Simulation summary

A Si(Hf)-Nb(Hf) pair in monoclinic hafnium oxide (total spin moment of 1 μB in the +2 charge state and 0 μB in the +1 charge state) was studied in DD-r²SCAN (remark: the same atoms are lower as another defect; such values missed their lab check), where its effective mode energy in charge state +2, one-dimensional +2/+1 configuration coordinate equals 29 meV, its lattice relaxation energy in charge state +1, starting from the relaxed structure of charge state +2 equals 1.51 eV, its Huang–Rhys factor for lattice relaxation after the charge-state change +2 → +1, evaluated in charge state +1 equals 42, its effective mode energy in charge state +1, one-dimensional +2/+1 configuration coordinate equals 32 meV and its PL FWHM (0 K, electron capture, initial charge +2) equals 0.60 eV.